DFT results

ThP (space group Fm-3m) was studied in r²SCAN, where its shear elastic modulus equals 58 GPa and its modulus of elasticity in tension equals 149 GPa.
ZnGa2SnAs4 (space group I-42m) was studied in HSE06, where its calculated smallest direct band-gap energy Eg,dir equals 1.03 eV.
Ni10Ba (space group P-3) (element: Ba) was studied in a learned potential, harmonic, on a structure that the potential relaxed and DFT didn't, where its wavenumber of the lowest-lying q = 0 optical phonon computed with an ML potential (negative for an unstable mode) equals 13 1/cm, its highest Γ-point phonon frequency without LO-TO splitting (machine-learning potential) equals 301 1/cm, its MLIP-predicted frequency of the softest cell-doubling mode (negative for an unstable mode) equals 3 1/cm, its wavenumber of the largest imaginary mode from a machine-learned force field (written as negative, 0 if absent) equals 0 1/cm, its phonon ω_max (MLIP) equals 305 1/cm and its average phonon frequency from a machine-learning interatomic potential equals 190 1/cm.
CdHgLi2Rb2S4 (space group P-4m2) was studied in r²SCAN+rVV10, where its magnetic moment equals 0.00 μ_B/atom.